Computed values

compound  space group  case  theory  remark  result
Ga4Ca  No. 12  (010)-oriented surface, film thickness 12.1 Å  vdW-DF-C09  -  work function 3.82 eV
HgZn3Se3Te  P3m1  Br substituting for Te, 1 in 4  vdW-DF2  doubtful: it includes the strain energy of another functional's geometry  substitution energy -1.01 eV
AgY3Mg2  No. 123  -  DFT (PBEsol)  -  bulk modulus 51 GPa
TiAg2Cu2Te4  No. 5  -  DFT (PBEsol)  -  onset of strong absorption (10 per μm) 1.378 eV; reflectance at 589 nm 45.15 %; refractive index at 589 nm 3.408; extinction coefficient at 589 nm 2.329; refractive index at 193 nm 1.736; extinction coefficient at 193 nm 2.049
Sc5N4  No. 166  neutral v_N center (site 1 of 2), periodic cell with 36 atoms  r2SCAN meta-GGA  -  density of states within about 0.4 eV of the Fermi level 0.371 states/eV per atom
WNbB  No. 63  -  r2SCAN+SOC  -  density of states within about 0.2 eV of the Fermi level 0.291 states/eV per atom
SnIn3Ti12  No. 47  -  r2SCAN meta-GGA  -  density of states within about 0.4 eV of the Fermi level 1.370 states/eV per atom
Ni2Mn  -  thin (001)-oriented layer, slab thickness ca. 11 Å, Miller indices {100} referred to the underlying cubic lattice  r2SCAN meta-GGA  -  net moment 1.71 μB per atom
Pt2Ge  No. 157  Nb_Pt center (11-fold site), 1 out of 18  HSE06 hybrid DFT  -  density of states within about 0.4 eV of the Fermi level 0.253 states/eV per atom
Cs2PdSeTe  Cm  Bi substituting for Te, 1 in 7  r2SCAN+D3(BJ)  -  calculated gap between filled and empty levels 0.469 eV
NiNa2KO2  No. 139  neutral v_Na center, periodic cell with 30 atoms  r2SCAN meta-GGA  -  mean outward shift of the defect site's first shell of neighbours 0.146 Å; largest shift of a host atom 0.528 Å
Ba7Bi3O2  I4/mmm  Sn substituting for Bi (9-fold site), 1 in 6  r2SCAN meta-GGA  -  lattice constant a 5.358 Å; lattice constant c 29.96 Å; mean distance from the doped site to its 9 nearest neighbours 3.691 Å; change in volume per atom 0.805 %
RuY2F2  No. 139  (100)-oriented surface, film thickness 7.0 Å  r2SCAN meta-GGA  -  density of states within about 0.2 eV of the Fermi level 0.166 states/eV per atom
Ni2Pd2VHf2As4  No. 6  Zn_Pd center (10-fold site), 1 out of 6  PBEsol+DMFT  -  largest lasting moment of a d shell in the paramagnet 1.885 μB; largest instantaneous moment of a d shell 2.532 μB
Ru2NbZr  No. 225  (110)-oriented surface, film thickness 9.0 Å  TASK  -  work function 3.95 eV
Cd5S3Se2  No. 5  -  MS1  -  calculated widest gap near the Fermi level 1.287 eV; calculated gap between filled and empty levels 1.287 eV